Computed values

Q: What does PBEsol+D3(BJ) give for CaLaAgTe3 (No. 11)?
A: The computed energy gap is 0.54 eV.

Q: What does DFT-PBEsol give for a neutral missing arsenic atom in LaCu4AsP2 (No. 129) (32-atom cell, from the pure elements)?
A: The formation energy E_f is 1.93 eV.

Task: estimate the DFT-PBEsol result for Sc3Cu2Zn (P4/mmm).
Answer: density of states N(E) averaged over approximately EF ± 0.4 eV 0.863 states/eV per atom

Task: estimate the r²SCAN+rVV10 result for copper substituting for gallium in CaRh3GaGe (No. 187) (1 in 6).
Answer: substitution energy 1.84 eV

Task: estimate the DFT-PBEsol result for Sc7TaAg4Zn4 (No. 12) (far pair).
Answer: density of states N(E) averaged over approximately EF ± 0.4 eV 0.902 states/eV per atom and defect–defect interaction energy (negative if attractive) -0.008 eV

Task: estimate the DFT-HSE06 result for NbAg (No. 221).
Answer: computed energy gap 0.00 eV

Task: estimate the TM result for HfZrGe2 (No. 26).
Answer: density of states N(E) averaged over approximately EF ± 0.2 eV 0.210 states/eV per atom

Task: estimate the DFT-HSE06 result for mercury substituting for gallium (5-fold site) in CaPt4Ga6 (No. 187) (1 in 18).
Answer: substitution energy 1.33 eV